First-principles data

Crystal  Space group  Case  measured  Theory  Remark  Result
SrMnSnO4  P212121  -  -  DFT (r2SCAN)  -  largest atomic spin magnetic moment 4.480 Bohr magnetons
hexagonal Al2SeS  P-6m2, No. 187  -  -  PBE+D3(BJ)  -  elastic stiffness constant C13 9.58 GPa; elastic stiffness constant C33 36.53 GPa; elastic stiffness constant C44 9.23 GPa
monoclinic Ga3Al4P4As3  Cm, No. 8  on the lattice of In3Al4P4As3  -  DFT (PBE)  -  calculated VBM–CBM gap 0.65 eV
hexagonal SnSeTe  P6_3mc, No. 186  -  -  PBE+D3(BJ)  -  a 3.975 angstrom; lattice parameter c 11.92 angstrom; theoretical density 6.621 g cm⁻³; mean nearest-neighbor separation 2.922 angstrom; smallest first-neighbour distance of selenium 2.877 angstrom; maximum distance from Se to its first-shell neighbors 3.233 angstrom
orthorhombic Pt3CoNi8  Pmmm, No. 47  -  -  PET-OMat-S (machine-learned potential)  -  atomic volume 12.1 Å3/atom
trigonal Zr3S5Se  P3m1, No. 156  -  -  PET-OMAD-S+D3(BJ) (machine-learned potential)  -  bulk elastic modulus 48 GPa
GaS  -  atomically thin sheet  -  rSCAN  -  ionization potential (IP) 6.49 eV
orthorhombic-II HfO2  -  -1.5% biaxial strain in the (100) plane  unstrained HfO2 (phase not stated): band gap 5.68 eV  HSE06@PBE  -  calculated VBM–CBM gap 4.98 eV
cubic Ag2PtSn  F-43m, No. 216  -  -  optB88-vdW  doubtful: it includes the strain energy of another functional's geometry  ΔEf -0.06 eV/atom
rhombohedral graphite (C)  -  started as C2/m  C (diamond, Fd-3m): bulk modulus 450 GPa  DFT (LDA)  -  bulk elastic modulus 164 GPa
SnGeO4  C2/m  on the lattice of SnSiO4  -  HSE06@PBE  -  calculated lowest direct band-gap energy E_dir 4.115 eV
monoclinic Y2AlBN4  Cm, No. 8  -  -  PET-OMAD-S (machine-learned potential)  -  atomic volume 12.9 Å3/atom
NaLiNi2O4  C2/m  -  -  DFT (PBE)  -  maximum distance from Li to its first-shell neighbors 2.261 angstrom
monoclinic ZrO2  -  +2.25% biaxial strain in the (001) plane, other dimensions held  -  DFT (LDA)  -  me* 1.53 m₀
orthorhombic GeTiO4  Pmn2_1, No. 31  -  -  DFT (LDA)  -  atomic volume 9.6 Å3/atom
clausthalite (PbSe)  -  -  bulk modulus 54 GPa (cubic, from elastic constants)  CHGNet 0.3.0 (machine-learned potential)  -  bulk elastic modulus 34 GPa
orthorhombic SnGe2SiO8  Imm2, No. 44  -  -  MACE-MPA-0 (machine-learned potential)  -  ΔEf -1.98 eV/atom
monoclinic Ba2CdO3  C2/c, No. 15  -  -  MACE-MPA-0 (machine-learned potential)  -  ΔEf -2.14 eV/atom
trigonal In2GaP3  P3m1, No. 156  -  -  DFT (PBEsol)  -  calculated lowest direct band-gap energy E_dir 0.362 eV
tetragonal rutile VO2  -  no spin  VO2 (rutile, P42/mnm): a = 4.54 Å (X-ray diffraction); VO2 (tetragonal, P42/mnm): density 4.65 g/cm³ (theoretical density)  DFT (PBE)  -  a 4.615 angstrom; lattice parameter c 2.779 angstrom; theoretical density 4.654 g cm⁻³; mean nearest-neighbor separation 1.912 angstrom
cubic Li2MgHg  Fm-3m, No. 225  -  -  DFT (PBE)  -  density of states within about 0.2 eV of the Fermi energy 0.337 states/eV per atom; average vF 9.872 10⁵ m/s
rhombohedral ScGaO3  R3c, No. 161  -  -  DFT (PBEsol)  -  atomic volume 10.6 Å3/atom
monoclinic InCu7O4  P2/m, No. 10  -  -  SevenNet-l3i5 (machine-learned potential)  -  ΔEf -0.46 eV/atom
rhombohedral ScIn2AlO6  R3, No. 146  +1% uniaxial strain along [1-100]  -  DFT (PBEsol)  -  atomic volume 11.3 Å3/atom